Within PBE, CoRu$_{3}$Si$_{4}$ [Pm] is found to have a shortest Co–neighbor distance in the first coordination shell of 2.350 angstrom and a longest Co–X distance (X = first-shell neighbor) of 2.431 angstrom.
CoRu$_{3}$ [P-6m2] (+2% (0001) biaxial strain) was studied in PBEsol (remark: doubtful), where its shortest Co–neighbor distance in the first coordination shell equals 2.518 angstrom and its lattice strain Δd/d$_{0}$ of the (0001) planes equals -1.710 %.
CdCl$_{4}$Co [C2/m] was studied in rev-vdW-DF2, where its shortest Co–neighbor distance in the first coordination shell equals 2.442 angstrom and its longest Co–X distance (X = first-shell neighbor) equals 2.457 angstrom.
Ru2Co2CuAl3 [P2/m] was studied in PBE, where its shortest Co–neighbor distance in the first coordination shell equals 2.496 angstrom and its longest Co–X distance (X = first-shell neighbor) equals 2.546 angstrom.
Within PBEsol, CoNi$_{2}$RuSi$_{8}$ [Cm] is found to have a shortest Co–neighbor distance in the first coordination shell of 2.289 angstrom and a longest Co–X distance (X = first-shell neighbor) of 2.337 angstrom.
CoTiNi2Ge4 [Pm] was studied in PBEsol, where its shortest Co–neighbor distance in the first coordination shell equals 2.339 angstrom and its longest Co–X distance (X = first-shell neighbor) equals 2.979 angstrom.
Within PBEsol, Ag$_{3}$Co$_{2}$Cu [P2/m] is found to have a shortest Co–neighbor distance in the first coordination shell of 2.422 angstrom and a longest Co–X distance (X = first-shell neighbor) of 2.822 angstrom.
Al$_{3}$CoCu$_{2}$ [Fmm2] (at 10 GPa) was studied in PBEsol (remark: doubtful), where its shortest Co–neighbor distance in the first coordination shell equals 2.485 angstrom.
Within PBE, Co$_{2}$Fe$_{2}$NiPd$_{3}$ [P2/m] is found to have a shortest Co–neighbor distance in the first coordination shell of 2.542 angstrom and a longest Co–X distance (X = first-shell neighbor) of 2.717 angstrom.
CoMn$_{2}$Ni [P2/m] was studied in PBEsol, where its shortest Co–neighbor distance in the first coordination shell equals 2.418 angstrom and its longest Co–X distance (X = first-shell neighbor) equals 2.446 angstrom.
CoPd2NiGe4 [Pm] was studied in PBEsol, where its shortest Co–neighbor distance in the first coordination shell equals 2.384 angstrom and its longest Co–X distance (X = first-shell neighbor) equals 2.923 angstrom.
CoPt$_{2}$Si$_{4}$Ti [Pm] was studied in PBE, where its shortest Co–neighbor distance in the first coordination shell equals 2.328 angstrom and its longest Co–X distance (X = first-shell neighbor) equals 2.441 angstrom.
Within PBEsol, CoIrNi$_{2}$Si$_{4}$ [Pm] is found to have a shortest Co–neighbor distance in the first coordination shell of 2.297 angstrom and a longest Co–X distance (X = first-shell neighbor) of 2.772 angstrom.
CoFeO$_{2}$ [P2/m] was studied in PBEsol, where its shortest Co–neighbor distance in the first coordination shell equals 2.091 angstrom and its longest Co–X distance (X = first-shell neighbor) equals 2.093 angstrom.
Within PBEsol, Ag$_{2}$CoCu [P2/m] is found to have a shortest Co–neighbor distance in the first coordination shell of 2.663 angstrom and a longest Co–X distance (X = first-shell neighbor) of 2.731 angstrom.
Within r2SCAN, Nb3W3Co6Ag [Cm] is found to have a shortest Co–neighbor distance in the first coordination shell of 2.353 angstrom and a longest Co–X distance (X = first-shell neighbor) of 3.089 angstrom.
Within PBE, CoNiAl [Cm] is found to have a shortest Co–neighbor distance in the first coordination shell of 2.401 angstrom and a longest Co–X distance (X = first-shell neighbor) of 3.056 angstrom.
Within PBE, CoFe$_{2}$MnNi$_{2}$ [P2/m] is found to have a shortest Co–neighbor distance in the first coordination shell of 2.483 angstrom and a longest Co–X distance (X = first-shell neighbor) of 2.946 angstrom.
Within r2SCAN, Au$_{2}$CoNiSn$_{4}$ [C2/m] is found to have a shortest Co–neighbor distance in the first coordination shell of 2.591 angstrom and a longest Co–X distance (X = first-shell neighbor) of 2.663 angstrom.
Within LDA, CoNiSi4 [C2/m] is found to have a shortest Co–neighbor distance in the first coordination shell of 2.267 angstrom and a longest Co–X distance (X = first-shell neighbor) of 2.298 angstrom.
Co4B3 [C2/c] was studied in PBEsol, where its shortest Co–neighbor distance in the first coordination shell equals 1.979 angstrom and its longest Co–X distance (X = first-shell neighbor) equals 2.223 angstrom.
Co$_{3}$RuSi$_{8}$ [C2/m] was studied in PBEsol, where its shortest Co–neighbor distance in the first coordination shell equals 2.280 angstrom and its longest Co–X distance (X = first-shell neighbor) equals 2.331 angstrom.
Within r2SCAN, Co$_{3}$GeNb$_{3}$Si$_{2}$Sn [Pm] is found to have a shortest Co–neighbor distance in the first coordination shell of 2.202 angstrom and a longest Co–X distance (X = first-shell neighbor) of 2.605 angstrom.